HfB₂ (hafnium diboride) in P6/mmm, W diffusion via vacancies, Hf-site substitutional–vacancy pair, vacancy also on the Hf site; optB86b-vdW on r2SCAN geometries (remark: not checked against measurements; a lower path may be missing; activation energies built on it missed their lab check); migration energy in the (001) plane 6.97 eV; highest transition-state energy among the impurity hops, referenced to the ground-state impurity–vacancy complex 6.97 eV